DFT-r2SCAN run on AuBi3Ca6Cu2 (Immm) finished: formation energy = -0.65 eV/atom